First-principles data

Q: What does MACE-MPA-0 (machine-learned potential) give for Hf2Ir6C [Fm-3m]?
A: The longitudinal speed of sound in a polycrystal is 4.702 km/s, the transverse speed of sound in a polycrystal is 2.533 km/s and the elastic Debye temperature is 345.9 K.

Q: What does HSE06 give for TiNi2Al3 [P4/mmm] (remark: doubtful: it includes the strain energy of another functional's geometry)?
A: The formation energy is -0.66 eV/atom.